Relaxed structures from a DFT study of the aqueous cleavage of the Si-Si bond of Si(SiH3)(OH)2-SiH3 (a cluster model of silicon) by OH⁻; 6 further explicit waters

They can include metastable forms and fragments. Learned potentials proposed many of the starting structures.

The reactants' complex (21 H, 9 O and 3 Si atoms, charge -1, singlet), relaxed in B3LYP-D4 in a continuum of water:
33
pbc="F F F"
O -0.533 0.092 -0.939
Si -0.603 -1.37 -0.263
O 0.194 -1.433 1.213
Si 0.405 -2.945 -1.713
Si -2.821 -1.979 0.271
O 2.689 -0.359 1.097
O -1.277 2.11 0.561
O 1.284 3.208 0.416
O -0.687 0.67 2.883
O 1.917 1.016 -1.2
O 1.907 1.76 2.736
O -1.445 0.452 -3.422
H 0.975 0.654 -1.185
H -0.427 -0.148 2.406
H 1.844 -2.623 -1.937
H 0.341 -4.341 -1.192
H -0.257 -2.946 -3.049
H -3.655 -2.057 -0.962
H -3.457 -0.978 1.174
H -2.906 -3.306 0.944
H 1.622 2.55 -0.231
H -1.058 1.34 -0.056
H -2.127 2.465 0.262
H 0.326 2.989 0.467
H 1.755 2.359 1.967
H -1.023 1.248 2.161
H 1.143 -1.127 1.195
H 2.217 0.962 -2.119
H 2.586 0.08 0.222
H 1.009 1.394 2.915
H 2.516 0.371 1.74
H -1.344 -0.403 -3.865
H -1.108 0.294 -2.494

The products' complex (21 H, 9 O and 3 Si atoms, charge -1, singlet), relaxed in B3LYP-D4 in a continuum of water:
33
pbc="F F F"
O -0.313 0.404 0.002
Si 0.036 -1.161 0.031
O 0.642 -1.691 1.48
Si -1.888 -2.432 -0.465
Si 3.002 0.831 2.258
O 1.239 2.048 -1.363
O -2.204 1.25 -1.629
O 1.271 0.001 -3.253
O 1.237 -1.596 -1.027
O -0.636 -0.635 3.672
O -1.278 1.544 2.166
O -1.44 -0.09 -3.872
H 2.101 2.095 -0.922
H 0.198 -1.356 2.297
H -2.346 -2.247 -1.873
H -1.669 -3.897 -0.283
H -3.042 -2.064 0.407
H 1.693 1.423 2.616
H 3.201 -0.44 2.994
H 4.08 1.78 2.639
H 0.684 1.441 -0.785
H -3.056 0.963 -1.27
H -1.514 0.916 -0.976
H 1.325 0.81 -2.691
H 0.327 -0.034 -3.538
H 1.265 -1.089 -1.879
H 3.067 0.589 0.798
H 0.002 -0.393 4.36
H -0.88 0.222 3.233
H -0.701 2.296 2.37
H -0.895 1.141 1.325
H -1.782 0.383 -3.069
H -1.725 -1.009 -3.751

An intermediate (21 H, 9 O and 3 Si atoms, charge -1, singlet), relaxed in B3LYP-D4 in a continuum of water:
33
pbc="F F F"
O 1.135 1.523 0.801
Si 1.525 -0.136 0.608
O 0.565 -1.099 -0.411
Si 2.924 0.543 -1.318
Si 3.443 -1.109 1.637
O -2.064 0.08 2.122
O -3.026 1.479 -0.067
O -0.655 2.475 -1.142
O -2.985 -0.691 -1.862
O -1.967 -2.09 0.338
O -0.516 0.104 -2.624
O 0.521 -0.464 2.076
H 0.643 1.709 1.617
H -0.245 -1.502 -0.018
H 4.235 1.141 -0.883
H 3.352 -0.58 -2.222
H 2.383 1.574 -2.27
H 3.207 -2.143 2.694
H 4.256 -0.04 2.295
H 4.359 -1.741 0.638
H -2.378 0.153 3.035
H -3.154 0.746 -0.707
H -2.712 1.032 0.752
H 0.021 2.196 -0.483
H -1.512 2.199 -0.736
H -3.572 -0.962 -2.583
H -2.121 -0.429 -2.282
H -2.399 -1.713 -0.46
H -2.16 -1.435 1.041
H -0.554 1.017 -2.252
H -0.063 -0.395 -1.902
H -1.072 -0.066 2.172
H 0.584 -1.376 2.394

An intermediate (21 H, 9 O and 3 Si atoms, charge -1, singlet), relaxed in B3LYP-D4 in a continuum of water:
33
pbc="F F F"
O -1.837 -0.075 0.375
Si -0.4 -0.866 0.257
O 0.367 -0.479 1.667
Si -0.63 -3.184 0.003
Si -4.092 -1.576 -1.402
O 0.471 -0.336 -1.043
O 3.194 -0.116 -0.605
O 0.35 2.254 -1.676
O 0.681 2.315 1.965
O -1.581 2.657 0.292
O 2.589 2.605 -0.05
O 2.938 -1.243 1.87
H -2.602 -0.481 -0.189
H 0.588 1.338 1.967
H -1.145 -3.536 -1.346
H 0.692 -3.848 0.18
H -1.56 -3.736 1.023
H -5.524 -1.092 -1.617
H -4.433 -3.006 -0.991
H -3.764 -1.87 -2.862
H 0.386 0.627 -1.319
H 3.767 -0.425 -1.323
H 2.922 1.698 -0.216
H -0.377 2.551 -1.085
H 1.173 2.502 -1.19
H -0.115 2.612 1.475
H 1.307 -0.787 1.792
H -1.838 1.705 0.341
H -2.403 3.167 0.342
H 1.988 2.514 0.728
H 2.268 -0.302 -0.893
H 3.417 -0.722 2.533
H 3.206 -0.865 0.998
